Computed values

Formula	Space group	Theory	Result
LiAl3	R-3m, rhombohedral	DFT (r2SCAN)	net spin moment 0.00 μB per atom
HgBe3Te4	I-42m, tetragonal	HSEsol	static dielectric constant κ 10.0